| Crystal | Space group | Method | Mean atomic volume [Å³/atom] |
|---|---|---|---|
| Ba5Zn3 | I4/mcm | GGA-PBEsol | 38.0 |
| tetragonal PdNbTa₁₀ | P4/mmm | r²SCAN | 17.7 |